{"compound": "Ba2SrCrN4", "space_group": "Pmmn", "method": "DFT-r2SCAN", "remark": "elastically unstable", "elastic constant (C44) [GPa]": -37.3, "elastic constant (C55) [GPa]": -8.3, "elastic constant (C66) [GPa]": 49.6}
{"compound": "C4H8CdCl2N8", "space_group": "P21/c", "method": "r²SCAN+rVV10", "elastic constant (C46) [GPa]": -4.9}